First-principles data

NaCdAs [Pnma], Sn dopant on an As site (Sn_As), 25% Sn-doped / DFT (r2SCAN) (remark: doubtful: the k-mesh, or the interpolation on it, may be too coarse) / a 7.696 Å / unit-cell edge length b 4.486 Å / c 8.225 Å
Ta₇Mo [P2/m], neutral antisite Ta on the Mo sublattice (Ta_Mo), 32-site supercell / hybrid DFT (HSE06) / N(E) within ~0.4 eV of EF 0.970 states/eV per atom
Al4CS4 [Cmc21] / DFT-PBEsol / V/N 19.6 Å^3/atom
GeS₂ [Fdd2], Te dopant on a Ge site (Te_Ge) (site 2 of 2), 1 out of 12 / hybrid DFT (HSE06) / calculated largest Eg near the Fermi energy 3.158 eV / calculated energy gap between occupied and unoccupied states 3.158 eV; vs measured: undoped GeS2 (amorphous): optical gap 3.07 eV (298 K, Tauc gap)
Ti₄Au₄Al₃Tl [P-43m] / hybrid DFT (HSE06) / calculated energy band gap 0.94 eV
Al7P3As4 [P1], S substituting for As (site 4 of 4), 1 in 8 / PET-MAD-S 1.6 (machine-learned potential) / substitution energy E_sub -0.66 eV
AlN [Fm-3m], Mn substituting for Al, 1 in 16 / DFT-PBEsol / net spin magnetization integrated over the cell 4 Bohr magnetons / largest local magnetic moment (spin contribution) 3.314 Bohr magnetons
Sc4CoPd2Zn [R-3m] / AM05 / N(E) within ~0.4 eV of EF 0.687 states/eV per atom